Computed values

Q: What does DFT (r2SCAN) give for ordered AgAlS0.5Se1.5 (#5) (remark: doubtful)?
A: The hole effective mass (harmonic mean over directions) is 0.589 m_e.

Task: estimate the hybrid DFT (HSE06) result for the neutral Pt vacancy (site 1 of 2) in Ba2Pt3 intermetallic (#15) (30 atoms/cell).
Answer: mean density of states in a window of roughly ±0.4 eV centred on EF 0.252 states/eV per atom

Task: estimate the DFT (LDA) result for LiZn2GaSe4 (lithium zinc gallium selenide) (#121).
Answer: calculated widest DOS gap near the Fermi level EF 1.627 eV and calculated E_LUMO − E_HOMO 1.627 eV

Q: What does HSE12s give for the (11-20) surface of KCuTe (P63/mmc) (4.4 Å film)?
A: The calculated Eg is 2.8 eV.

Q: What does MVS give for the (110) surface of CeAgCd2 intermetallic (#225) (5.0 Å thick film)?
A: The net magnetization is 0.3 Bohr magnetons per atom.

Task: estimate the optPBE-vdW result for a neutral Li interstitial in YUO4 (I41/amd) (24-atom cell) (remark: doubtful).
Answer: mean density of states in a window of roughly ±0.4 eV centred on EF 0.703 states/eV per atom and spin polarization ratio near the Fermi energy 89.83 %

Task: estimate the AM05 result for the neutral Ba vacancy (9-fold site) in Ba3SeO6 (#148) (30-site supercell, all Δμ = 0 relative to the elemental phases) (remark: doubtful: it includes the strain energy of another functional's geometry).
Answer: defect formation enthalpy ΔHf 7.7 eV

Task: estimate the WC result for S at the I position (site 1 of 2) in a sheet of zirconium diiodide (ZrI2) (substitution level 1/24) (remark: doubtful).
Answer: E_vac − E_CBM 3.6 eV